[DFT-HSE06] 4H-carborundum in P6₃mc, Si-site Cd (Cd_Si), 4H polytype, charge -1, spin 1/2, on the hexagonal site of Si, about C1 symmetry, nucleus: C with 3 Si at 1.81 to 1.84 Å and 1 Cd at 2.15 Å, 3.5 Å from the atom with the most spin: ¹³C Fermi contact term a = 14.8 MHz, ¹³C anisotropic hyperfine parameter b (A∥ = a + 2b) = 15.5 MHz, Voronoi spin population of the atom = 0.152 electrons, spin-up minus spin-down s occupation in the atom's PAW sphere = 0.005 electrons, p contribution to the site's PAW-sphere spin magnetisation = 0.086 electrons